First-principles data

Formula  Space group  System  Method  Result
BaRh3B2  P6/mmm  +2% biaxial strain in the (0001) plane  SevenNet-0 (machine-learned potential)  strain energy per atom 7.153 meV per atom; mean in-plane stress σ_∥ (positive = tensile) 3.908 GPa
As2BeCdP2Sr4  Pm, #6  -  r²SCAN  lowest optical phonon frequency at Γ (imaginary shown as negative) 43.49 cm-1